substrate-free ZrO2 film 6 cation layers thick, cut parallel to the (-111) plane of the monoclinic P21/c crystal, with 2 H2O taken up on each face, doped with 1 Al for Zr and 1 interstitial H per 44 Å² cell, dopants in the middle layers by r2SCAN+rVV10 (remark: not checked against measurements) => mean effective co-ordination number of aluminum 5.7, avg. bond length (Al) 1.942 Å, avg. Al partial charge (Bader) 2.52 e, closest Al···H contact distance 2.25 Å, average bond vector change in regions remote from the dopants 0.04 Å